Calculated properties

compound  space group  case  functional  remark  result
gas-phase dissociation ScCl2(NHMe)⁺ → ScCl2⁺ + NHMe  -  -  ωB97M-V//ωB97X-D3(BJ)  not checked against measurements  ΔE of dissociation at 0 K 2.51 eV
the gas-phase dissociative electron attachment e⁻ + In(C5Me5)Me2 → In(C5Me5)Me⁻ (rearranged) + CH3  -  -  ωB97M-V//ωB97X-D3(BJ)  not checked against measurements; a structure keeps a stray imaginary mode  reaction threshold energy from thermochemistry at 0 K 0.82 eV
4H-SiC  P63mc  As on Si's site next to Mg on Si's site, 4H polytype, charge +1, Cs symmetry, local vibrational mode: the highest of 4, mostly of atoms other than the defect's Mg, in a phonon gap  RPBE at r2SCAN's lattice  its lab check passed, but had no case like this  harmonic vibrational frequency 685 cm-1
Si(100)-(2×1):H,NH2 (one of each per dimer, NH2 at the same end of every dimer in a row)  -  band of the Hf-Cl stretch of Cl bonded to Hf (mixed with the motion of the slab's own bonds; the lower in wavenumber of 2 such; one mode per cell) at the reacting site after the step N-H* + HfCl4 → N-HfCl3* + HCl, 1.2 nm² cell  rev-vdW-DF2  the product may have lower forms  average length of the bonds undergoing the stretching vibration 2.416 Å